DFT results

We ran MACE-MPA-0 (machine-learned potential) on Sn2TiO6 [P-31c, No. 163] (remark: doubtful: a label or description may not fit the structure that was computed) and found that its total energy with respect to the P-31m configuration with 67% unlike-atom pairs is -55.65 meV per atom.